DFT results

Q: What does HSE06 hybrid DFT give for Fe substituting for Rh (site 4 of 5) in Ru7Rh5 (space group P3m1) (6.67% Fe)?
A: The largest spin moment on one atom is 3.648 μB.